monoclinic HfO₂(1̄11) chlorinated to 2.3 Cl/nm² at terminal sites and 6.9 Cl/nm² at bridging sites, RuO4 adsorbed, 1.31 nm² cell | ωB97M-V//r2SCAN+rVV10 (remark: not checked against measurements; includes the strain of a crowded layer) | E_ads of the molecule (negative = bound): -0.39 eV